First-principles data

According to r2SCAN with semicore states, an In atom (bonded to 6 O at 2.05 to 2.47 Å) in amorphous In2O3 (defect-free, quenched sample 1) (remark: such values missed their lab check, which had only other elements; a learned potential made the glass) has a ¹¹⁵In NMR quadrupolar coupling parameter C_Q of 229 MHz.

At the PBEsol + defect scattering theory level, Cu on the Si site (Cu_Si) in molybdenum disilicide (MoSi2) in I4/mmm (remark: not checked against measurements; only the initial slope, as a whole at.% may add far less; may not be converged with the cell's size) shows a Δρ_0,avg/c in the dilute limit of 82.2 μΩ cm per at.%.

According to r2SCAN, diffusion of the interstitial H along the Σ5 (310)[001] symmetric tilt grain boundary in CsCl-type RhAl (remark: not checked against measurements) has a point-defect segregation energy from bulk RhAl (negative if exothermic) of -1.47 eV.

At the RPBE//r2SCAN+rVV10 level, the reaction Cl* + H* → HCl(g) (recombinative desorption) at neighbouring atoms of two dimers in one row (Si-Cl and Si-H) on otherwise H-covered Si(001)-2×1 under +1.5% in-plane strain (2.44 nm² cell) (remark: r2SCAN+rVV10 missed its lab check on barriers; a lower path may exist) shows a barrier height of 2.70 eV, a backward barrier from the adsorbed products of -0.13 eV and an overall energy barrier including desorption (largest rise from any state to a later one) of 2.83 eV.

According to r2SCAN, a H interstitial defect adjacent to a F interstitial defect (H_i–F_i) in zinc-blende SiGe (an ordered alloy, charge 0, C3v symmetry, local vibrational mode: the 3rd highest of 5, a bend or wag of H across its bonds to Ge and Si, 2-fold degenerate) has a proportion of the vibrational mode's kinetic energy localised on the hydrogen of the defect of 0.79, a squared amplitude of the normalised mass-weighted eigenvector on a nearby Si atom (highest value among 3 such atoms) of 0.06, a normalized kinetic energy distribution (KED) weight of the Si atom contributing 2nd most to the mode out of 3 nearby of 0.06 and a fractional contribution of a nearby silicon atom to the kinetic energy of the mode (3rd highest of 3 such contributions) of 0.05.

According to r2SCAN+rVV10, one Ne atom in amorphous SiCN:H with a hydrogen content of 39 at.% (simulation cell Si36N22C28H54) (at one cell's lowest site, centred 2.41 Å from the nearest atom of the undisturbed glass, closest contact Ne to H 2.54 Å, at rest) (remark: the glass is a bond-switching model) has a maximum guest harmonic frequency in the frozen-host approximation of 80 cm^-1, a 2nd largest harmonic wavenumber of the guest species with the host immobilized of 50 cm^-1 and a harmonic wavenumber ν̃ of the 3rd highest guest mode in a rigid glass matrix of 50 cm^-1.

According to BEEF-vdW on rev-vdW-DF2 geometries, an ordered monolayer of the carboxylic acid C3H6O2 (R-COOH → RCOO* + ½ H2, R = ethyl) on bare Cu(111) (remark: not checked against measurements; a small difference, which magnifies errors) has a ΔE per added molecule (3.64 → 4.55 molecules/nm², ΔE < 0 favorable) of -0.8 eV and a ΔE per added molecule (4.55 → 5.21 molecules/nm², ΔE < 0 favorable) of 0.3 eV.

According to RPBE on rescaled r2SCAN geometries, a free-standing (100) nanofilm (thickness 0.66 nm) of niobium (Nb) in Im-3m (4 atomic layers, 300 K, current along [001]) (remark: not checked against measurements; functionals differ widely on its moments) has a Sharvin conductance per unit width with E_F shifted by -0.2 eV of 9.90 G₀/nm, a Sharvin conductance per unit width with E_F shifted by -0.1 eV of 9.35 G₀/nm, a Sharvin conductance per unit width with E_F shifted by +0.1 eV of 10.8 G₀/nm and a Sharvin conductance per unit width with E_F shifted by +0.2 eV of 10.8 G₀/nm.